| Compound | Space group | Case | Method | Remark | Result |
|---|---|---|---|---|---|
| ZrSiO4 | I41/amd | Zn on Si's site | r²SCAN with HSE06 band edges + a polaron self-interaction correction | may be too deep; the host's gap may be too narrow; the carriers probably lie mostly on the host's atoms | transition level ε(2-/-) measured from the VBM 2.04 eV; transition level ε(2-/-) measured down from the CBM 4.41 eV |
| gas-phase reaction Cu(dmap)2 + H → Cu(CH3N(CH3)CH2CH(CH2)O)(dmap) + H2 | - | dmap: 1-dimethylamino-2-propoxide | ωB97X-D3(BJ) | - | first reactant's reacting C–H bond length 1.10 Å; Mayer bond order of the reacting C-H bond in the first reactant 0.96; Hirshfeld stockholder charge of the first reactant's copper atom 0.57 e; q_Hirshfeld(C) at the reaction site in the first reactant -0.13 e |
| bare Cu(100) slab | - | F atom (bonded to 2 Cu of the surface; one of 2 alike) of reacted XeF2 (split into Xe (on Cu) and 2 × F (on Cu)), coverage 0.99 × 10¹⁴ cm⁻² | r²SCAN on r²SCAN+rVV10 geometries | other products may be lower | F Bader charge (ground state) -0.70 e; QTAIM charge of F in the presence of the core hole, including the hole's charge -0.04 e; core-hole-induced increase in the adsorbate's Bader electron count (overestimates CT) 0.38 |
| NiSi | Pnma, no. 62 | niobium-on-silicon substitution (Nb_Si), element-rich limits at μ_i = μ_i(pure element) or where a vacancy formation energy reaches zero, other compounds neglected | PBEsol on r²SCAN geometries | not checked against measurements | solution energy of Nb under Ni-rich conditions, relative to bulk Nb 0.84 eV; solution energy of Nb under Si-rich conditions, relative to bulk Nb 2.02 eV |
| low-cristobalite SiO2 (101) facet carrying trimethylsilyloxy groups at 2.4/nm² and OH at 2.4/nm² | - | O atom (in CH2O; bonded to C, and to Si of the surface; accepting an H bond from O) of reacted HCHO (turned into C2H5O (with CH3 from the slab, on Si)), coverage 0.61 × 10¹⁴ cm⁻² | r²SCAN+rVV10 | one of several forms of this termination; other products may be lower | d(O–C) 1.43 Å; d(O–Si_surf) 1.66 Å; length of the hydrogen bond accepted from oxygen, measured between H and the acceptor 1.70 Å; height along the surface normal, measured from the adsorbate-free slab's topmost heavy atom -1.9 Å |
| CH2NH2(ads) on Mo5Si3(110) with Si termination | - | - | optB88-vdW//rev-vdW-DF2 | the same calculation in rev-vdW-DF2 missed its lab check | formation energy relative to CH4(g), NH3(g) and H2(g) 0.28 eV |
| SOCl2 at the mono-H-terminated Si(111) surface, one H per topmost Si | - | coverage 0.87 per nm², reacted: split into SOCl (on Si) and Cl (on Si), 1 S-Cl bond opened | RPBE-D3//r²SCAN+rVV10 | not checked against measurements; other products may be lower | E_ads for reactive adsorption from the gas phase (negative if exothermic) -0.51 eV |
| Mo3Si | Pm-3n | W migration by the vacancy mechanism, on Mo's site, paired with a vacancy of Mo | PBEsol on r²SCAN geometries | not checked against measurements; an upper bound; activation energies built on it missed their lab check | energy barrier for migration parallel to [100] 3.24 eV; upper bound on the migration barrier for three-dimensional diffusion 3.44 eV; peak energy of the highest impurity–vacancy exchange step, measured from the most strongly bound impurity–vacancy pair 1.50 eV |
| hydroxylated α-Al2O3(0001) surface with 15.3 bridging OH groups per nm² | - | W atom (in Cl3W; bonded to 3 Cl, and to 3 O of the surface) of the adsorbed product of the step O-H* + O-WCl4* → (O)2WCl3* + HCl (earlier: WCl5 binds at O-H and loses Cl as HCl), coverage 0.73 × 10¹⁴ cm⁻² | r²SCAN ΔSCF on r²SCAN+rVV10 geometries | its lab check passed, but had no case like this; its calibration, in a metal, may not carry over; the product may have lower forms; less sure, as electrons probably drifted into a level that the hole pulls down; about the mean of a spin-split line; less sure for a transition metal in a compound | binding energy E_b of the tungsten 4f7/2 level with respect to the vacuum level of the surface without adsorbates (calibrated to one measured line) 38.55 eV |
| amorphous InGaO_x (In/Ga = 3/1) | - | In atom (bonded to 6 O; 3.94 Å from the defect) at two interstitial H from a split H2 (charge 0; as one H on metal and a hydroxyl; the metals nearest to either H are In at 1.9 Å, In at 2.4 Å, Ga at 2.4 Å, In at 2.5 Å and In at 2.9 Å) | r²SCAN | not checked against measurements; a learned potential made the glass; with the core hole its sign may differ | initial-state ΔBE(In 1s) vs. the In mean in the defect-free film -0.09 eV; initial-state ΔBE(In 1s) vs. the same atom without the defect 0.06 eV |
| amorphous In-Ga-Zn oxide (In:Ga:Zn = 2:1:3) | - | O atom (bonded to 2 In and 2 Zn; 2.60 Å from the defect) at an O vacancy holding one H (charge -1; as H on metal; the missing O was bonded to 1 In and 3 Zn; nearest metals In at 1.6 Å, Zn at 2.0 Å, Zn at 2.0 Å, Zn at 2.2 Å and Zn at 3.1 Å) | HSE06 on r²SCAN geometries | such values missed their lab check; a learned potential made the glass; it may ionize in a larger cell; metals trap two of the electrons, and in HSE06 such forms are almost never as stable as charge +1 | ¹⁷O quadrupole coupling constant (C_Q) 2.68 MHz |
| reaction Cu(Me-amd)* → Cu(CH3NC(CH3)NCH2)* + H* on Al-terminated θ-CuAl2(001) precovered with 15.7 Al per nm² | - | 1.46 nm² cell, Me-amd: N,N'-dimethylacetamidinate | r²SCAN+rVV10//rev-vdW-DF2 | the same calculation in rev-vdW-DF2 missed its lab check on clean surfaces' barriers; the surface itself rearranges; an adsorbed state may be short-lived; no saddle was found on the path | forward barrier on the proposed reaction coordinate, measured from the adsorbed reactant 1.52 eV |
| orthorhombic Hf0.5Zr0.5O2 between TiN(111) electrodes | - | Zr atom (bonded to 3 N at 2.21 to 2.26 Å and 1 O at 2.35 Å; 0.2 Å from the defect's centre; in the electrode's outer plane that the polarization points towards) at a Ti vacancy (in the electrode's outer plane that the polarization points towards) in a stack | r²SCAN ΔSCF | atoms' shifts narrowly missed their lab check; one small model of the interface; atoms move off their sites; the stack's own moments are left out; without the defect, a final state screened by an electron from the metal, up to 1 eV under the poorly screened one | Zr 3d binding energy shift with respect to the same atom without the defect -1.55 eV |
| gas-phase proton-transfer reaction Ta(CH3O)4(OH) + H2O → Ta(CH3O)3(OH)2 + CH3OH | - | - | PBE0-D3(BJ)//ωB97X-D3(BJ) | the same calculation in ωB97M-V missed its lab check on transition metals' reaction enthalpies | enthalpy of reaction at 298 K 10.7 kJ/mol |
| Bi2O2Se | I4/mmm, no. 139 | (101) cleavage, anti-ThCr2Si2-type structure, cut between atomic planes 1.10 Å apart, with Bi outermost on both sides | HSE06 on r²SCAN geometries | not checked against measurements | relaxed work of separation W_sep in the 1×1 surface cell (both surfaces combined) 0.772 J/m² |
| m-ZrO2 | - | complex of a titanium-on-zirconium substitution and a scandium-on-zirconium substitution (Ti_Zr–Sc_Zr), charge 0, spin 1/2, about C1 symmetry, nucleus: Ti with 7 O at 1.81 to 2.44 Å, part of the defect, 4.21 Å from the atom with the most spin | r²SCAN on HSE06 geometries | not checked against measurements; a lower, rearranged state exists | C_Q(⁴⁷Ti) 20.3 MHz |
| amorphous InGaO_x (In/Ga = 1/5) | - | In atom (bonded to 6 O; to 5 O without the defect; 2.98 Å from the defect) at interstitial H (charge -1; as a hydroxyl; nearest metals In at 2.5 Å, Ga at 2.6 Å, Ga at 2.6 Å, In at 3.0 Å and Ga at 3.2 Å) | HSE06 on r²SCAN geometries | such values missed their lab check, which had only other elements; a learned potential made the glass; metals trap two of the electrons, and in HSE06 such forms are almost never as stable as charge +1 | ¹¹⁵In NQCC (C_Q) 142 MHz |
| single Co atom adsorbed on Au(111) at a biaxial strain of −1.5% | - | - | GGA-PBEsol | the same calculation in r2SCAN+rVV10 missed its lab check on metal adatoms | E_ads (vs. isolated atom, negative = bound) -3.203 eV |
| W | Im-3m, no. 229 | ordered alloy formed by replacing 1 out of every 16 W atoms with Cr, W15Cr (Pm-3m), neutral cell, [100] uniaxial tension with lateral and shear stresses relaxed | GGA-PBEsol | not checked against measurements; earlier instabilities weren't tested | ideal tensile strength (ITS, first local maximum in true stress) 28.9 GPa; engineering strain at the peak of the tensile stress–strain curve 12.5 %; solute-induced relative change in the host's ideal strength in tension -3.0 % |
| GaAs | F-43m, no. 216 | ordered alloy formed by replacing 1 out of every 8 As atoms with N, F-43m Ga8As7N cell, zero net charge, [111] tensile loading, transverse and shear stresses relaxed | RPBE | the structure may change to another form before the highest stress | true stress at 19.1% elongation 7.20 GPa; true stress at 20.3% elongation 6.98 GPa |
| reaction Ir(acac)3* → Ir(CH3C(O)CC(CH3)O)(acac)2* + H* on Ir(111) predosed with 3.1 C2H5 per nm² | - | 1.61 nm² cell, acac: acetylacetonate | rev-vdW-DF2 | this method missed its lab check on clean surfaces' barriers; the barrier may be too high, as the path starts above the reactants' lowest state | E_a from the adsorbed reactant 0.71 eV; difference in gas-referenced transition-state energy between the covered and clean surfaces (covered − clean) 1.12 eV |
| 4H-SiC | - | complex of an oxygen-on-carbon substitution and a carbon-on-silicon antisite defect (O_C–C_Si), 4H polytype, charge +1, Cs symmetry, atom: the defect's O, with 3 Si as neighbours | r²SCAN | - | Einstein wavenumber ν̃_E in the stiffest direction with the remaining atoms held fixed 520 cm-1; Einstein-oscillator wavenumber ν̃_E for one atom vibrating along its second-stiffest axis in an otherwise rigid lattice 512 cm-1; lowest vibrational wavenumber from the single-atom partial Hessian (all other atoms frozen) 406 cm-1 |
| reaction Ni(iPr-dad)2(g) + AlH3(N(CH3)3)(g) → NiAl(s) + 2 iPr-dad(g) + N(CH3)3(g) + 3/2 H2(g) | - | iPr-dad: 1,4-diisopropyl-1,4-diazabutadiene | optB88-vdW//rev-vdW-DF2 | this method missed its lab check, putting depositions too far uphill | ΔE_el for the reaction -0.13 eV; reaction Gibbs energy at 200 °C with all gaseous species at partial pressures of 1 bar -2.17 eV; reaction Gibbs energy at 300 °C with all gaseous species at partial pressures of 1 bar -2.57 eV; reaction Gibbs energy at 400 °C with all gaseous species at partial pressures of 1 bar -2.96 eV |
| amorphous In-Ga-Zn-O (In:Ga:Zn = 2:1:1) | - | In atom (bonded to 5 O; 3.07 Å from the defect) at an O vacancy with one H 2.6 Å away (charge -1; as H on metal; the missing O was bonded to 3 In; the metals nearest to the vacant site are In at 1.7 Å, In at 1.8 Å, In at 2.3 Å, In at 3.1 Å and Ga at 3.4 Å) | r²SCAN | not checked against measurements; a learned potential made the glass; it may ionize in a larger cell; metals trap two of the electrons, and in HSE06 such forms are almost never as stable as charge +1; without the cell's charged background, about 0.2 eV higher per unit of positive charge; with the core hole its sign may differ | initial-state ΔBE(In 1s) vs. the In mean in the defect-free film 0.05 eV; initial-state ΔBE(In 1s) vs. the same atom without the defect 0.02 eV |
| wurtzite AlN | P6_3mc, no. 186 | complex of an yttrium-on-aluminum substitution and a magnesium-on-aluminum substitution (Y_Al–Mg_Al), lowest-energy structure taken separately for each charge | HSE | not checked against measurements | transition level ε(-/0) measured from the VBM 0.96 eV; ∂(ε(0/-1) − E_VBM)/∂P 6 meV/GPa; ∂(E_CBM − ε(0/-1))/∂P 38 meV/GPa |
| the aqueous cleavage of the Ge-H bond of Ge(SiH3)3-H (a cluster model of SiGe) by OH⁻ with N(CH3)4⁺ | - | 3 further explicit waters, etchant at 1 mol/L, its parts already together, a second alternative to the lowest path found, associative path | PBE0-D3(BJ)/SMD//B3LYP-D4 | this method missed its lab check; ωB97M-V's barriers for Ge and SiGe are far above those from measured etch rates | activation free energy at 25 °C (largest rise from the reactants or any earlier minimum) 119.7 kJ/mol |
| silicon-rich amorphous SiN:H network in which H makes up 13% of the atoms (Si52N56H16 cell) | - | reaction Si-H + NH3 → Si-NH2 + H2 of one molecule with one Si-H bond, at one 1.49 Å bond picked for a low transition state, with the attacked Si bonded to 2 H and 2 N, and the leaving H to 1 Si, at the transition state | r²SCAN+rVV10 | the glass is a bond-switching model; other bonds change too | partial-Hessian imaginary frequency (remaining host atoms fixed) 518 cm-1; Si···H separation of the attacked centre and the leaving atom 2.79 Å; distance of the molecule's nitrogen atom from the attacked silicon atom 1.76 Å; distance between the N of the molecule and the transferred H 1.32 Å; H–H distance between the leaving and transferred atoms 0.95 Å |
| GaN(0001), with OH on three in four of the top Ga atoms and H2O on the rest | - | reaction O-H* + InMe3 → O-InMe2* + CH4 (first ligand exchange), 1.05 nm² cell | transition-state theory on rev-vdW-DF2//r²SCAN+rVV10 | r2SCAN+rVV10 missed its lab check on barriers; other bonds change too; the polar slab has an unscreened field | log10 of the rate coefficient in s⁻¹ for crossing the barrier out of the adsorbed state at 400 °C 11.2 |
| O vacancy–F complex in the interface region of SiO2 on Si(001), model no. 3 | - | a-SiO2 side of interface 1, d = 1.8 Å | HSE | one site in one model; not checked against measurements | binding energy of F relative to an interstitial F 5.2 Å into the amorphous SiO2, E_F at the valence-band maximum of Si (positive = bound) 2.57 eV; F binding energy (positive if bound) relative to interstitial F 5.2 Å into amorphous SiO2, Fermi level at mid-gap of Si 1.44 eV |
| decomposition of adsorbed MoO(acac) to adsorbed Mo(acac) and an adsorbed O atom on Mo(110) | - | acac: acetylacetonate | harmonic transition-state theory on RPBE//rev-vdW-DF2 | - | base-10 logarithm of the forward reaction rate constant in s⁻¹ at 200 °C 4.0; base-10 logarithm of the forward reaction rate constant in s⁻¹ at 300 °C 5.6; base-10 logarithm of the forward reaction rate constant in s⁻¹ at 400 °C 6.7; log10(k_rev/s⁻¹) at 300 °C, per site at unit coverages 6.6 |
| fluorite CaF2 | - | magnesium interstitial (Mg_i), in the energetically most favorable arrangement on its migration route | HSE | a rival form or path lies close; not checked against measurements | lowest diagonal component of the elastic dipole tensor in its principal axes, for charge state +2 and a Fermi level at the valence band edge (positive if it swells the crystal) 9.0 eV; P_2 (principal elastic dipole components ordered P_1 ≤ P_2 ≤ P_3, positive = expansive), q = +2, E_F = E_VBM 9.0 eV; largest principal elastic dipole component, q = +2, Fermi level referenced to and set at the VBM (positive sign for lattice dilation) 11.4 eV |
| aqueous PAA + HF oxidation of the Ge–Si bond of GeH(SiH3)(OH)–SiH3, a SiGe cluster model | - | 3 extra explicit water molecules, etchant 1 M with components pre-complexed, non-lowest alternative, multi-step oxidation | ωB97M-V/SMD//B3LYP-D4 | this method missed its lab check; ωB97M-V's barriers for Ge and SiGe are far above those from measured etch rates | activation free energy at 25 °C (largest rise from the reactants or any earlier minimum) 81.1 kJ/mol |